Formula & Space group & Theory & Mean atomic volume [A^3/atom] \\
\hline
cubic ZnHfF$_6$ & No. 225 & PBEsol & 16.2 \\
monoclinic Pd$_3$PtGe & No. 6 & MACE-MPA-0 (machine-learned potential) & 16.3 \\
Sr2Se3 & I41md & HISS+SOC & 28.3 \\
tetragonal FeAlGe & No. 129 & HSE06 & 14.0 \\